First-principles data

crystal & space group & case & functional & remark & result \\
\hline
low carnegieite (NaAlSiO$_4$) & - & vanadium atom occupying an aluminum lattice site, Wyck. 4a, frac. coords. 0.22 0.55 -0.0 & HSE06 & - & transition level above valence band (+2/+1) 1.10 eV; transition level below conduction band (+2/+1) 5.43 eV; transition level above valence band (+1/0) 2.83 eV; transition level below conduction band (+1/0) 3.69 eV; transition level above valence band (0/-1) 6.13 eV; transition level below conduction band (0/-1) 0.39 eV \\
ScAlCO & P63mc & Sc vacancy & HSE06 & - & transition level above valence band (-2/-3) 0.98 eV; transition level below conduction band (-2/-3) 1.20 eV \\
CsBF$_4$ & Pnma & silicon atom occupying a boron lattice site & r2SCAN with HSE06 band edges & - & transition level above valence band (+1/0) 6.85 eV; transition level below conduction band (+1/0) 3.19 eV; transition level above valence band (0/-1) 7.62 eV; transition level below conduction band (0/-1) 2.42 eV \\
Y$_3$O$_4$Br & Cmcm & chlorine atom occupying an oxygen lattice site, 4c lattice site at (0, 0.57, 0.25) in reduced coordinates & r2SCAN with HSE06 band edges & further charges may be stable & transition level above valence band (+1/0) 4.87 eV; transition level below conduction band (+1/0) 0.91 eV; transition level above valence band (0/-1) 5.35 eV; transition level below conduction band (0/-1) 0.43 eV \\